Calculations on the (010) surface of NbRhNi [Amm2] (7.2 Å film) with mBEEF yield an average DOS within approximately ±0.2 eV of the Fermi level of 0.920 states/eV per atom.

Calculations on a neutral Hf interstitial (Hfᵢ) in Hf₂Se₃ [P-31c] (supercell of 40 atoms, under hafnium-rich conditions) with r²SCAN yield a formation energy of 1.13 eV.

Calculations on a (100) slab of AlGaBaTe₄ [P4/nbm] (4.2 Å thick layer) with r²SCAN yield an EA of 3.30 eV.

Calculations on HoH₂O₂Cl [P2₁/m] with HISS yield a computed band gap Eg of 6.87 eV.

With GGA-PBEsol, we obtain for a (10-11) slab of BaSi₂ [P6/mmm] (14.5 Å thick layer) a work function Φ of 3.22 eV.

Calculations on the (10-11) surface of BaFe2H6 [P6/mmm] (12.3 Å film) with r²SCAN yield a net magnetic moment μ of 0.57 μ_B/atom.

Calculations on a (100) slab of PdRhHf₄ [Cmmm] (4.6 Å thick layer) with PET-OMat-S (machine-learned potential) yield an E_surf of 1.59 J/m^2.

With SevenNet-l3i5 (machine-learned potential), we obtain for a (11-20) slab of V₂CS [R-3m] (9.1 Å thick layer) an E_surf of 1.97 J/m^2.